DFT results

We ran DFT (r2SCAN) on ThCoBN in P4/nmm and found that its ρ is 10.60 g cm⁻³, its formation energy with respect to competing phases is -21 meV/atom, its energy of cohesion is 6.48 eV atom⁻¹ and its DOS at the Fermi level is 0.36 per eV per atom.